First-principles data

1. HfV₂Fe₉ (R-3m): r2SCAN size of the V NMR quadrupolar coupling C_Q 1.47 MHz, highest NQR transition frequency for V 0.314 MHz
2. SrCdSn (P6₃mc): r2SCAN Cd–Sn nearest-neighbor distance 2.95 Å, Sr–Cd nearest-neighbor distance 3.33 Å
3. Ta₃Mo (Cmmm): r2SCAN Ta-5d N(E_F) per eV per Ta atom 0.87, Mo-4d N(E_F) per eV per Mo atom 0.65
4. LaRh₂Sb (Pnma): r2SCAN plasma energy 2.64 eV, √⟨v_F²⟩ 3.38 ×10⁵ m/s, bulk resistivity × electron mean free path 25.9 ×10⁻¹⁶ Ω m², minimum unscreened plasma frequency 1.79 eV, largest intraband plasma frequency 3.60 eV, resistivity–mean free path product along the best axis 15.5 ×10⁻¹⁶ Ω m²
5. Mg₂NiAl₃ (P6₃/mmc): r2SCAN λ_dip (reflectance) 460 nm, reflectivity at the dip wavelength 64 %
6. Cs₂Sb₄O₁₁ (C2/m): r2SCAN ΔE_hull 0.0 meV per atom, crystal binding energy relative to isolated atoms 4.21 eV per atom, calculated density 5.59 g/cm3, formation energy with SOC -1.680 eV per atom
7. Mg3Pt2 (P-3m1): r2SCAN λ_dip (reflectance) 590 nm, reflectivity at the dip wavelength 58 %
8. Ca₃Co₂Ga₇ (Cmmm): r2SCAN net spin moment 0.00 μB/atom
9. Zr₄InSn (P4/mcc): r2SCAN average Bader charge of Zr 0.76 e, average Bader charge of In -1.48 e, average Bader charge of Sn -1.55 e
10. MgAl5 (P1): r2SCAN single-crystal elastic constant C44 32.6 GPa, single-crystal elastic constant C55 27.4 GPa, single-crystal elastic constant C66 19.7 GPa, single-crystal elastic constant C14 4.0 GPa, single-crystal elastic constant C15 0.7 GPa, single-crystal elastic constant C16 -1.0 GPa
11. NdPd₂Ge₂ (I4/mmm): r2SCAN single-crystal elastic constant C11 183 GPa, single-crystal elastic constant C12 63.7 GPa, single-crystal elastic constant C13 101 GPa, single-crystal elastic constant C33 180 GPa, single-crystal elastic constant C44 53.9 GPa, single-crystal elastic constant C66 33.2 GPa
12. Fr₂Li₂HfPo₄ (C222): r2SCAN+rVV10 average Bader volume per Fr atom 45.9 Å^3, average Bader volume per Li atom 4.2 Å^3, average Bader volume per Hf atom 18.9 Å^3, average Bader volume per Po atom 60.5 Å^3
13. Hf₂Pt₃Au₃ (R32): r2SCAN average Bader volume per Hf atom 12.6 Å^3, average Bader volume per Pt atom 19.3 Å^3, average Bader volume per Au atom 18.8 Å^3
14. Rb₂Pd₃PtO₆ (R-3m): r2SCAN computed band gap E_g 1.27 eV
15. Heusler LuPd₂In: r2SCAN plasma energy 6.35 eV, √⟨v_F²⟩ 8.08 ×10⁵ m/s, bulk resistivity × electron mean free path 10.1 ×10⁻¹⁶ Ω m²
16. Sr₅Ir₂Ga₅ (C2/m): r2SCAN formation enthalpy -0.45 eV per atom
17. Sr₂InGaO₅ (Cmc2₁): r2SCAN bulk elastic modulus 110 GPa
18. TlBiCoF₆ (P3): r2SCAN+U magnitude of the Co spin magnetic moment with spin-orbit coupling 2.63 μ_B, total spin moment (SOC included) 3.00 μB per formula unit
19. PbCrO(BO₃) (Pnma): r2SCAN+U occupation n_2p per B atom 1.1, DOS-weighted average of E − E_VBM over occupied B 2p states -5.72 eV, occupation n_2p per O atom 5.0, DOS-weighted average of E − E_VBM over occupied O 2p states -4.05 eV
20. K₂Pd(IO₃)₆ (R-3): r2SCAN formation enthalpy -0.58 eV per atom
21. Sc₄CuZn₂Al (R-3m): r2SCAN occupation n_3p per Al atom 2.9, E_F-referenced center of mass of the occupied Al 3p partial DOS -2.30 eV
22. KRuTeO₆ (P312): r2SCAN Pugh's ratio B/G 2.08, v_l 4.72 km s⁻¹, transverse elastic wave velocity v_t 2.56 km s⁻¹, average acoustic velocity 2.85 km s⁻¹, Θ_D 341 K, glass limit of κ_lat 0.88 W/(m K)
23. Ca₃Y₄Te₈ (C2/m): r2SCAN+rVV10 computed band gap E_g 0.00 eV
24. Sc₃Ni₂Si₄ (Pnma): r2SCAN single-crystal elastic constant C44 99.1 GPa, single-crystal elastic constant C55 81.5 GPa, single-crystal elastic constant C66 83.7 GPa